Computed values

Task: estimate the MS-PBEl result for pyrite-type iridium(IV) oxide (under an applied pressure of 10 GPa).
Answer: average DOS within approximately ±0.4 eV of the Fermi level 0.605 states/eV per atom

Task: estimate the DFT (r2SCAN) result for monoclinic Co2CuPtNi2Si6 (Pm).
Answer: average DOS within approximately ±0.4 eV of the Fermi level 0.439 states/eV per atom

Q: What does DFT (PBEsol) give for monoclinic Ca4Au2O (P21/m)?
A: The average DOS within approximately ±0.4 eV of the Fermi level is 0.447 states/eV per atom.

Task: estimate the rVV10 result for C8H4As2 (P21/c) (remark: doubtful).
Answer: average DOS within approximately ±0.4 eV of the Fermi level 0.033 states/eV per atom